| crystal | space group | case | functional | remark | result |
|---|---|---|---|---|---|
| cubic BaSrUNiO6 | F-43m, no. 216 | - | PBEsol+U | - | bulk modulus 133 GPa |
| Ni6In2SnSb | P-6m2 | neutral Ni vacancy (next to 3 In, 5 Ni and 3 Sn), 30-atom cell, from the pure elements | HSE06 | doubtful: it includes the strain energy of another functional's geometry | defect formation energy 0.8 eV |
| tetragonal RuRhNi2Al4 | P4/mmm, no. 123 | point defect Cu_Ru, 1 out of 4 | r²SCAN | - | lattice constant a 4.127 Å; lattice constant c 5.884 Å; mean distance from the doped site to its 8 nearest neighbours 2.519 Å; change in volume per atom -0.139 % |
| tetragonal CuGa2Te4 | I-42m, no. 121 | (101) face, 15.5 Å thick layer | PBEsol | - | density of states within about 0.2 eV of the Fermi level 0.500 states/eV per atom |
| tetragonal AuSn5P4 | I4/mmm, no. 139 | - | PET-MAD-S 1.6 (machine-learned potential) | - | bulk modulus 74 GPa |
| tetragonal ZrPd7As2 | I4/mmm, no. 139 | point defect W_Zr, 1 out of 5 | r²SCAN | - | lattice constant a 4.036 Å; lattice constant c 20.16 Å; mean distance from the doped site to its 12 nearest neighbours 2.775 Å; change in volume per atom -0.486 % |
| CrW5B8 | C2 | - | PBEsol+DMFT | - | calculated band gap 0.0 eV |
| orthorhombic V3Co5 | Cmmm, no. 65 | - | r²SCAN | - | density of states within about 0.4 eV of the Fermi level 0.911 states/eV per atom; spin polarisation near the Fermi level 4.60 %; largest spin moment on one atom 1.072 μB |
| Ir3CoSi2 | Pmc21 | (110) surface, 6.9 Å film | HSE06 | doubtful: it includes the strain energy of another functional's geometry | surface energy 2.4 J/m2 |
| In8Al | I4/mmm | (100) surface, 10.1 Å film | LDA | - | work function 3.9 eV |
| tetragonal Sc4SiSe3 | I4/mmm, no. 139 | (100) face, 10.8 Å thick layer | PBEsol | - | density of states within about 0.2 eV of the Fermi level 0.376 states/eV per atom |
| cubic MnAl12 | Im-3, no. 204 | point defect Zn_Al, 1 out of 24 | optPBE-vdW | - | density of states within about 0.4 eV of the Fermi level 0.318 states/eV per atom |
| ZrTi3Au4In8 | I4/mmm | - | SOGGA | - | energy of formation -0.3 eV/atom |
| orthorhombic HfW2TiO8 | Immm, no. 71 | (001) face, 3.4 Å thick layer | PBEsol+DMFT | - | largest lasting moment of a d shell in the paramagnet 1.690 μB; largest instantaneous moment of a d shell 1.993 μB |
| tetragonal Ba2Zn3In4Sn | P-4m2, no. 115 | neutral point defect V_In (site 1 of 3), 30-atom supercell, referenced to the pure elements | PBEsol | - | defect formation energy 1.4 eV |
| tetragonal CoPd3Ni4 | I4/mmm, no. 139 | (100) face, 9.2 Å thick layer | HSE06 | doubtful: the cells may be in different spin or electronic states, so their differences needn't come from the stated change | density of states within about 0.2 eV of the Fermi level 0.274 states/eV per atom; spin polarisation near the Fermi level -27.58 %; largest spin moment on one atom 2.382 μB |
| YCo2AlC | Cmcm | (100) surface, 5.7 Å film | PET-OMat-S (machine-learned potential) | - | surface energy 1.9 J/m2 |
| trigonal Hf2ZrC2N | P-3m1, no. 164 | (10-10) face, 8.4 Å thick layer | TASK | - | work function 4.3 eV |
| cubic LiScPdSn | F-43m, no. 216 | point defect Tl_Sn, 1 out of 8 | HSE06 | doubtful: it includes the strain energy of another functional's geometry | substitution energy 1.2 eV |
| NbSeI | F-43m | (110) surface, 9.4 Å film | PBEsol | - | density of states within about 0.2 eV of the Fermi level 0.643 states/eV per atom |
| tetragonal Ca6SnSiO2 | I4/mmm, no. 139 | - | r²SCAN | - | density 3.208 g/cm³; mean distance to the nearest neighbour 2.582 Å; lattice constant a 6.743 Å; lattice constant c 9.545 Å; mean distance from Si to its 12 nearest neighbours 3.373 Å; mean distance from Sn to its 12 nearest neighbours 3.373 Å |
| W3B2 | P4/mbm | (101) surface, 8.4 Å film | r²SCAN | - | density of states within about 0.2 eV of the Fermi level 0.518 states/eV per atom |
| trigonal In2AlPAs2 | P-3m1, no. 164 | neutral point defect In_Al, calculated in a cell of 24 atoms | optB88-vdW | - | density of states within about 0.4 eV of the Fermi level 0.453 states/eV per atom |
| Zr2TaS6 | - | neutral point defect Ta_Zr in a sheet, 27-atom supercell, referenced to the pure elements | r²SCAN | doubtful: the cells may differ in a second way, such as a distortion that only some of them made, so their differences needn't come from the stated change | defect formation energy 2.0 eV |